Calculated properties

S substituting for Mo at the coincidence interface of tetragonal MoSi2(110) with two sheets of graphene, substituting on the most open Mo site, one solute atom per 0.71 nm², matched at 4:13 surface cells, rotated by 13.9°, graphene strained by 2.1% and 1.8% / r2SCAN+rVV10 (remark: not checked against measurements; an idealized interface, with no sites tried inside the graphene; the solute relaxes over 1 Å off that site) / segregation energy relative to a substitutional site in bulk MoSi2 (negative = favorable segregation) -4.57 eV
P substituting for Mo at the tetragonal MoSi2(110)/Ta-terminated WC-type TaN(0001) coincidence interface, 1 solute per 0.71 nm², 4:9 surface unit cell match, twist angle 0.1°, TaN strain 2.8% and 2.5% / RPBE (remark: not checked against measurements; an idealized interface, with no sites tried inside the TaN) / solute segregation energy to the energetically preferred site from a substitutional site in bulk MoSi2 (negative if bound) -3.47 eV